Calculations on HfZrTiN3 (I4mm) with PBEsol yield a density of states within about 0.2 eV of the Fermi energy of 0.342 states/eV per atom, an orientationally averaged unscreened plasma frequency of 7.010 eV, an unscreened plasma energy in the basal plane of 8.006 eV, a c-axis unscreened plasma energy of 4.386 eV, a directionally averaged resistivity–mean free path product of 7.979 10⁻¹⁶ Ω m² and a ρ_0λ within the basal plane of 6.332 10⁻¹⁶ Ω m².
Calculations on rhombohedral La2C (R-3m, No. 166) with PBEsol yield a density of states within about 0.2 eV of the Fermi energy of 0.696 states/eV per atom, an average electron speed at the Fermi level of 4.036 10⁵ m/s, an orientationally averaged unscreened plasma frequency of 3.691 eV, an unscreened plasma energy in the basal plane of 4.145 eV, a c-axis unscreened plasma energy of 2.550 eV and a directionally averaged resistivity–mean free path product of 18.18 10⁻¹⁶ Ω m².